formula; space group; case; method; remark; result
NaLiCl2; P4/mmm, tetragonal; (110) slab, 10.7 Å film; HSE06; -; calculated smallest valence-to-conduction band gap at the same k-point 6.592 eV
AgIn; P3m1, trigonal; (11-20) slab, 7.8 Å film; rSCAN; doubtful; electronic DOS in a window of about ±0.2 eV centered on the Fermi energy 0.323 states/eV per atom